DFT results

* Si2H6* → SiH3SiH2* + H* on Ir(111) with 2.5 Me-amd per nm², 1.61 nm² cell, Me-amd: N,N'-dimethylacetamidinate: harmonic transition-state theory on RPBE//rev-vdW-DF2 (remark: the saddle is mainly another motion than the bond's breaking; further bonds break past the saddle) common logarithm of the reaction probability per surface collision from the gas phase at 300 °C, layer blocking not included -13.1